Simulation summary

Task: estimate the DFT (r2SCAN) result for an O atom (bonded to 2 Ga and 1 Zn; 2.93 Å from the defect) at interstitial H (charge -1; as H on metal; nearest metals Ga at 1.6 Å, Ga at 2.5 Å, In at 2.7 Å, Ga at 2.9 Å and Ga at 3.4 Å) in a-InGaZnO (In:Ga:Zn = 1:4:1) (remark: such values missed their lab check; a learned potential made the glass; usually not the lowest form at this charge).
Answer: ¹⁷O quadrupole coupling constant (C_Q) 5.26 MHz and asymmetry parameter η of the electric field gradient tensor 0.46

Task: estimate the HSE06 on r2SCAN geometries result for an O atom (bonded to 2 In, 1 Ga and 1 Zn at 1.99 to 2.25 Å) in a-InGaZnO (In:Ga:Zn = 1:1:2) (defect-free, melt-quenched sample 3) (remark: such values missed their lab check; a learned potential made the glass; the sign means little, as η is near 1).
Answer: ¹⁷O quadrupole coupling constant (C_Q) 2.72 MHz

Q: What does r2SCAN with semicore states give for an O atom (bonded to 1 In and 3 Zn at 1.95 to 2.18 Å) in amorphous InGaZnO4 of low density (5.53 g/cm³) (defect-free, quenched sample 1) (remark: such values missed their lab check; a learned potential made the glass)?
A: The ¹⁷O quadrupole coupling constant (C_Q) is 2.49 MHz.

Q: What does DFT (r2SCAN) give for an O atom (bonded to 1 In and 3 Zn; 3.34 Å from the defect) at interstitial H (charge -1; as H on metal; nearest metals In at 1.9 Å, Zn at 1.9 Å, Zn at 3.0 Å, In at 3.1 Å and In at 3.3 Å) in a-InGaZnO (In:Ga:Zn = 5:1:6) (remark: such values missed their lab check; a learned potential made the glass; usually not the lowest form at this charge)?
A: The ¹⁷O quadrupole coupling constant (C_Q) is 3.16 MHz and the asymmetry parameter η of the electric field gradient tensor is 0.61.

Q: What does DFT (r2SCAN) give for an O atom (bonded to 4 In; 3.12 Å from the defect) at interstitial H (charge +1; as a hydroxyl; nearest metals Zn at 2.5 Å, Ga at 2.5 Å, In at 2.6 Å, Ga at 2.7 Å and In at 2.8 Å) in a-InGaZnO (In:Ga:Zn = 2:1:1) (remark: such values missed their lab check; a learned potential made the glass)?
A: The ¹⁷O quadrupole coupling constant (C_Q) is 2.48 MHz and the asymmetry parameter η of the electric field gradient tensor is 0.55.

Q: What does DFT (r2SCAN) give for an O atom (bonded to 2 In and 1 Ga at 1.84 to 2.20 Å) in amorphous In-Ga-Zn oxide (In:Ga:Zn = 1:3:6) (defect-free, quenched sample 3) (remark: such values missed their lab check; a learned potential made the glass)?
A: The ¹⁷O quadrupole coupling constant (C_Q) is 5.41 MHz and the asymmetry parameter η of the electric field gradient tensor is 0.51.

Q: What does HSE06 on r2SCAN geometries give for an O atom (bonded to 2 In and 1 Ga; 3.34 Å from the defect) at an O vacancy (charge +2; the missing O was bonded to 2 In and 1 Ga; nearest metals In at 2.1 Å, In at 2.4 Å, Ga at 2.6 Å, Ga at 3.6 Å and In at 3.7 Å) in indium gallium oxide (amorphous, 1 In per 1 Ga) (remark: such values missed their lab check; a learned potential made the glass; includes a lasting rearrangement of the glass)?
A: The ¹⁷O quadrupole coupling constant (C_Q) is 4.32 MHz.

Q: What does DFT (r2SCAN) give for an O atom (bonded to 3 In; 3.42 Å from the defect) at interstitial H (charge +1; as a hydroxyl; nearest metals In at 2.5 Å, In at 2.6 Å, In at 2.7 Å, In at 2.8 Å and In at 3.0 Å) in In₂O₃ (amorphous) (remark: such values missed their lab check; a learned potential made the glass)?
A: The ¹⁷O quadrupole coupling constant (C_Q) is 5.59 MHz and the asymmetry parameter η of the electric field gradient tensor is 0.64.

Q: What does DFT (r2SCAN) give for an O atom (bonded to 4 In; 2.96 Å from the defect) at an O vacancy holding one H (charge -1; as H on metal; the missing O was bonded to 3 In and 1 Zn; nearest metals In at 1.7 Å, In at 2.1 Å, In at 2.5 Å, In at 2.7 Å and Zn at 3.7 Å) in a-InGaZnO (In:Ga:Zn = 3:1:2) (remark: such values missed their lab check; a learned potential made the glass; it may ionize in a larger cell; metals trap two of the electrons, and in HSE06 such forms are almost never as stable as charge +1)?
A: The ¹⁷O quadrupole coupling constant (C_Q) is 2.66 MHz and the asymmetry parameter η of the electric field gradient tensor is 0.49.

Q: What does LAK on r2SCAN geometries give for an O atom (bonded to 1 In, 1 Ga and 2 Zn; 3.75 Å from the defect) at interstitial H (charge +1; as a hydroxyl; nearest metals Zn at 2.5 Å, Zn at 2.5 Å, In at 2.7 Å, Zn at 2.7 Å and In at 3.0 Å) in a-InGaZnO (In:Ga:Zn = 2:1:3) (remark: such values missed their lab check; a learned potential made the glass)?
A: The ¹⁷O quadrupole coupling constant (C_Q) is 2.18 MHz.

Task: estimate the DFT (r2SCAN) result for an O atom (bonded to 3 In and 1 Ga; 2.67 Å from the defect) at interstitial H (charge +1; as a hydroxyl; nearest metals In at 2.5 Å, In at 2.7 Å, Ga at 2.7 Å, In at 2.8 Å and In at 2.9 Å) in a-InGaZnO (In:Ga:Zn = 10:1:1) (remark: such values missed their lab check; a learned potential made the glass; includes a lasting rearrangement of the glass).
Answer: ¹⁷O quadrupole coupling constant (C_Q) -2.02 MHz and asymmetry parameter η of the electric field gradient tensor 0.79

Task: estimate the HSE06 on r2SCAN geometries result for an O atom (bonded to 2 Ga and 1 Zn; 3.12 Å from the defect) at interstitial H (charge +1; as a hydroxyl; nearest metals Ga at 2.3 Å, Ga at 2.5 Å, Ga at 2.6 Å, In at 2.7 Å and In at 3.5 Å) in a-InGaZnO (In:Ga:Zn = 2:2:1) (remark: such values missed their lab check; a learned potential made the glass; includes a lasting rearrangement of the glass; the sign means little, as η is near 1).
Answer: ¹⁷O quadrupole coupling constant (C_Q) 4.54 MHz

Q: What does LAK on r2SCAN geometries give for an O atom (bonded to 2 Ga; to 2 Ga and 1 Zn without the defect; 1.69 Å from the defect) at interstitial H (charge -1; as a hydroxyl; nearest metals Zn at 2.3 Å, Ga at 2.3 Å, Ga at 2.5 Å, Ga at 3.2 Å and Zn at 3.3 Å) in amorphous Ga-Zn oxide (Ga:Zn = 1:1) (remark: such values missed their lab check; a learned potential made the glass; it may ionize in a larger cell; metals trap two of the electrons, and in HSE06 such forms are almost never as stable as charge +1; includes a lasting rearrangement of the glass; the sign means little, as η is near 1)?
A: The ¹⁷O quadrupole coupling constant (C_Q) is -3.63 MHz.

Task: estimate the LAK on r2SCAN geometries result for an O atom (bonded to 3 In and 1 Zn at 1.97 to 2.32 Å) in a-InGaZnO (In:Ga:Zn = 2:1:2) (defect-free, melt-quenched sample 2) (remark: such values missed their lab check; a learned potential made the glass).
Answer: ¹⁷O quadrupole coupling constant (C_Q) -1.14 MHz

Task: estimate the LAK on r2SCAN geometries result for an O atom (bonded to 1 In and 3 Zn at 1.90 to 2.27 Å) in indium zinc oxide (amorphous, 1 In per 1 Zn) (defect-free, melt-quenched sample 1) (remark: such values missed their lab check; a learned potential made the glass).
Answer: ¹⁷O quadrupole coupling constant (C_Q) 3.39 MHz

Task: estimate the LAK on r2SCAN geometries result for an O atom (bonded to 2 In and 2 Zn at 1.92 to 2.14 Å) in a-InGaZnO (In:Ga:Zn = 1:3:2) (defect-free, melt-quenched sample 7) (remark: such values missed their lab check; a learned potential made the glass).
Answer: ¹⁷O quadrupole coupling constant (C_Q) 2.75 MHz

Task: estimate the DFT (r2SCAN) result for an O atom (bonded to 3 In and 1 Zn; 2.98 Å from the defect) at an O vacancy holding two H (charge 0; as two H on metals; the missing O was bonded to 2 In and 1 Zn; nearest metals In at 2.1 Å, In at 2.1 Å, Zn at 2.2 Å, In at 3.2 Å and Zn at 3.2 Å) in a-InGaZnO (In:Ga:Zn = 5:1:3) (remark: such values missed their lab check; a learned potential made the glass; the sign means little, as η is near 1).
Answer: ¹⁷O quadrupole coupling constant (C_Q) 2.11 MHz and asymmetry parameter η of the electric field gradient tensor 0.93

Q: What does DFT (r2SCAN) give for an O atom (bonded to 1 In, 1 Ga and 1 Zn; 2.95 Å from the defect) at an O vacancy holding one H (charge -1; as H on metal; the missing O was bonded to 1 In and 2 Zn; nearest metals Zn at 1.9 Å, Zn at 1.9 Å, In at 2.5 Å, Zn at 3.0 Å and Ga at 3.1 Å) in a-InGaZnO (In:Ga:Zn = 1:1:4) (remark: such values missed their lab check; a learned potential made the glass; metals trap two of the electrons, and in HSE06 such forms are almost never as stable as charge +1; includes a lasting rearrangement of the glass)?
A: The ¹⁷O quadrupole coupling constant (C_Q) is 5.34 MHz and the asymmetry parameter η of the electric field gradient tensor is 0.24.

Task: estimate the LAK on r2SCAN geometries result for an O atom (bonded to 1 Ga and 3 Zn; 2.61 Å from the defect) at an O vacancy holding one H (charge +1; as H on metal; the missing O was bonded to 1 Ga and 3 Zn; nearest metals Zn at 1.5 Å, Zn at 2.1 Å, Zn at 2.1 Å, Ga at 2.4 Å and Zn at 3.4 Å) in gallium zinc oxide (amorphous, 1 Ga per 5 Zn) (remark: such values missed their lab check; a learned potential made the glass).
Answer: ¹⁷O quadrupole coupling constant (C_Q) -2.80 MHz

Task: estimate the HSE06 on r2SCAN geometries result for an O atom (bonded to 3 In; 1.73 Å from the defect) at interstitial H (charge +1; as a hydroxyl; nearest metals Zn at 2.4 Å, In at 2.6 Å, Ga at 2.7 Å, In at 3.1 Å and In at 3.1 Å) in a-InGaZnO (In:Ga:Zn = 3:1:1) (remark: such values missed their lab check; a learned potential made the glass; the sign means little, as η is near 1).
Answer: ¹⁷O quadrupole coupling constant (C_Q) -2.91 MHz

Q: What does DFT (r2SCAN) give for an O atom (bonded to 2 In and 1 Ga at 1.84 to 2.10 Å) in amorphous In-Ga-Zn oxide (In:Ga:Zn = 2:3:1) (defect-free, quenched sample 2) (remark: such values missed their lab check; a learned potential made the glass)?
A: The ¹⁷O quadrupole coupling constant (C_Q) is 4.89 MHz and the asymmetry parameter η of the electric field gradient tensor is 0.45.